Calculated properties

Formula	Space group	System	Functional	Remark	Result
wurtzite GaN	P63mc	B on Ga's site next to interstitial N, charge +1, spin 1, about Cs symmetry, nucleus: Ga with 4 N at 1.96 to 2.03 Å, 3.37 Å from the atom with the most spin	hybrid DFT (HSE06)	-	quadrupole coupling eQVzz/h of ⁶⁹Ga -9.69 MHz; field-gradient asymmetry η 0.73; net spin on the atom (in its Voronoi cell) 0.003 electrons; net s spin on the atom (in its PAW sphere) -0.001 electrons; net p spin on the atom (in its PAW sphere) -0.001 electrons; net d spin on the atom (in its PAW sphere) 0.002 electrons
IGZO	P2/m	oxygen interstitial (O_i), Ga and Zn ordered in rows, charge +1, spin 1/2, about Cs symmetry, nucleus: Ga with 5 O at 1.87 to 2.04 Å, 2.04 Å from the atom with the most spin	hybrid DFT (HSE06)	the state is in doubt	quadrupole coupling eQVzz/h of ⁶⁹Ga 7.14 MHz; field-gradient asymmetry η 0.23; net spin on the atom (in its Voronoi cell) -0.001 electrons; net s spin on the atom (in its PAW sphere) -0.001 electrons; net p spin on the atom (in its PAW sphere) -0.002 electrons
β-Ga2O3	C2/m	N on O's site next to N on O's site, charge +1, spin 1/2, on the O site with 3 Ga at a mean 1.87 Å and the O site with 3 Ga at a mean 1.87 Å, about C2h symmetry, nucleus: Ga with 6 O at 1.93 to 2.08 Å, 3.74 Å from the atom with the most spin, mean of 4 alike	DD-PBE0 on HSE06 geometries	this charge is never the stable one	quadrupole coupling eQVzz/h of ⁶⁹Ga 12.2 MHz; net spin on the atom (in its Voronoi cell) 0.000 electrons